At the G0W0@ωB97X-D3(BJ)//ωB97X-D3(BJ) level, gaseous Ga(tBu)3 (name: tris(tert-butyl)gallium) (remark: not checked against measurements) shows a binding energy of occupied level 8 (counted from the highest, with levels of like energy grouped) of 14.6 eV, a binding energy of occupied level 9 (counted from the highest, with levels of like energy grouped) of 15.0 eV, a binding energy of occupied level 10 (counted from the highest, with levels of like energy grouped) of 15.3 eV, a binding energy of occupied level 11 (counted from the highest, with levels of like energy grouped) of 16.2 eV, a binding energy of occupied level 12 (counted from the highest, with levels of like energy grouped) of 17.7 eV and a binding energy of occupied level 13 (counted from the highest, with levels of like energy grouped) of 18.1 eV.
At the HSE06//r2SCAN+rVV10 level, the reaction HCl(g) → HCl(surface, split or whole) on β-Si3N4(0001) with 6.0 OH and 6.0 NH per nm², after adsorbing 0.7 HCl per nm² (1.50 nm² surface cell) (remark: not checked against measurements; the starting surface has a lower form) shows a mean reaction energy (from zero up to this coverage) of -0.29 eV.
According to harmonic transition-state theory on r2SCAN+rVV10//rev-vdW-DF2, the reaction Mo(C6H6)2* → Mo(cyclo[CCHCHCHCHCH])(C6H6)* + H* on Si-terminated Mo5Si3(110) (remark: the same calculation in rev-vdW-DF2 missed its lab check on barriers) has a log10 of the forward rate constant in s⁻¹ (200 °C) of 5.7, a log10 of the forward rate constant in s⁻¹ (300 °C) of 6.8, a log10 of the forward rate constant in s⁻¹ (400 °C) of 7.7, a log10 of the backward rate constant in s⁻¹ (300 °C, per site at unit coverages) of -11.7 and a log10 of the reaction probability per collision from the gas (300 °C) of -0.1.
At the r2SCAN-D4//ωB97X-D3(BJ) level, gas-phase ligand exchange between Nb(CH3O)5 and AlCl3 to form Nb(CH3O)4Cl and Al(CH3O)Cl2 (remark: not checked against measurements) shows a reaction enthalpy at 298 K of -20.6 kJ/mol.